orthorhombic K3AsSe2S2 (001) surface [Pnma] by r2SCAN meta-GGA => surface energy σ 0.22 J/m2
rhombohedral Ba4Ni2ScRuO12 [R3m] by r²SCAN+U => largest local moment 1.44 Bohr magnetons, saturation magnetic polarisation Js 0.00 T, magnetic energy difference ΔE = E_other − EFM (lowest-energy other order) -12 meV per magnetic atom
monoclinic Mn2WO7 [P21/c] by r²SCAN+U+rVV10 => atomic volume 10.1 Å³ per atom
trigonal aluminium telluride (Al2Te3) [P3m1] by r²SCAN+rVV10 => atomic volume 29.8 Å³ per atom